Simulation summary

| Crystal | Symmetry | System | Method | Remark | ΔE_sub [eV] |
|---|---|---|---|---|---|
| wolframite-type magnesium tungstate | - | As_O (next to 1 W), 1/16 substitution | r2SCAN | - | 7.67 |
| stannite copper zinc germanium sulfide | - | Pt_Zn, 1/4 substitution | MS0 | doubtful: it includes the strain energy of another functional's geometry | 2.48 |
| PdAgF4 | C2/c, no. 15 | Cl_F (2-fold site), 1/16 substitution | PBEsol | doubtful: it relaxed to a cell whose proportions differ from the given one's by over 8% | 0.76 |
| delta′-niobium nitride | - | H_N, 1/18 substitution | HSE06 | - | 3.24 |
| Al2PSb | I-42d | Se substituting for Sb, 1 in 10 | PBEsol | doubtful | -0.41 |
| Sc4Rh2CoZn | R-3m, no. 166 | La_Sc (next to 1 Co, 4 Rh, 6 Sc and 3 Zn), 1/16 substitution | r2SCAN+SOC | - | 1.33 |
| CdZnGe2As4 | I-4, no. 82 | Si_Ge (site 2 of 2), 1/8 substitution | HSE06 | doubtful: it includes the strain energy of another functional's geometry | -0.15 |
| damiaoite (PtIn2) | - | Si_In, 1/16 substitution | r2SCAN+SOC | - | 0.55 |
| PdNi2Se2 | C2/m, no. 12 | Al_Ni, 1/16 substitution | PET-OMat-S (machine-learned potential) | - | -0.72 |
| Ga7As2Sb5 | Cm, no. 8 | Sn_Sb (site 5 of 5), 1/15 substitution | WC | doubtful: it includes the strain energy of another functional's geometry | 0.61 |
| Ag2CuSbS4 | I-42m, no. 121 | I_S, 1/16 substitution | r2SCAN | - | 0.26 |
| Nb5Ga4 | P63/mcm, no. 193 | Si_Ga (9-fold site), 1/16 substitution | PET-OMAD-S (machine-learned potential) | - | -0.76 |
| ZrTi2Mo | P4/mmm, no. 123 | W_Ti, 1/16 substitution | r2SCAN | - | 0.00 |
| KH3O2 | P2_1/c, monoclinic | potassium-site rubidium, 1 out of 8 | PBEsol | doubtful: the cell isn't fully relaxed | 0.10 |
| wurtz-stannite MgCu2SiS4 | - | Lu_Mg, 1/4 substitution | HSE06 | doubtful: it includes the strain energy of another functional's geometry | 0.66 |
| Ti2AlN MAX phase | - | Se_N, 1/8 substitution | PBEsol | - | 4.96 |